First-principles data

formula  system  method  remark  shortest C-H bond distance [Å]  longest C-H bond distance [Å]  interatomic distance between bonded C and N atoms [Å]  perpendicular height above the outermost heavy atom of the adsorbate-free substrate [Å]
SiO2(101) (α-cristobalite, single SiOH: 4.9 nm⁻²)  C atom (bonded to 3 H and N; one of 6 alike) of intact adsorbed Al(NMe2)3, surface concentration Γ = 0.61 nm⁻²  r²SCAN+rVV10  at best metastable, as a reacted form is lower  1.09  1.10  1.46  1.8